Calculated properties

formula; system; theory; remark; optical effective mass along c (undoped host with as many electrons in rigid bands) [m_e]; optical effective mass perpendicular to c (undoped host with as many electrons in rigid bands) [m_e]
Zn2SnO4 (P4122) with 6.25% of the Zn sites occupied by Ga (1.5×10²¹ cm⁻³); neutral dopant in a periodic supercell, site coordinated by 6 O, undoped r2SCAN lattice parameters, site symmetry 2, without SOC; r²SCAN; "the same calculation in HSE06 missed its lab check; another form is close in energy, and other methods may prefer it"; 0.465; 0.474